Computed values

## thallium yttrium telluride (TlYTe₂) [R3̄m, #166]
DFT-r2SCAN results
remark: doubtful: it includes the strain energy of another functional's geometry
formation energy per atom: -1.25 eV/atom

## zirconium scandium nitride (ZrScN₂) [Pmmn, #59], superlattice with 2/2 periodicity
DFT-r2SCAN results
formation energy per atom: -2.11 eV/atom

## indium gallium antimonide (In₂GaSb₃) [I4̄m2, #119]
PET-OMAD-S (machine-learned potential) results
formation energy per atom: -0.08 eV/atom

## titanium molybdenum carbide (TiMoC) [I4̄m2, #119]
PET-OMAD-S (machine-learned potential) results
formation energy per atom: -0.44 eV/atom